crystal, symmetry, method, remark, result
BaPbTa2Se6, P4/mmm, HSE06, doubtful, density of states N(E) averaged over approximately EF ± 0.2 eV 0.271 states/eV per atom
Na2H4InO4Br, P4/nmm, SevenNet-l3i5+D3(BJ) (machine-learned potential), without LO-TO splitting, highest optical phonon frequency at Γ 3558 cm⁻¹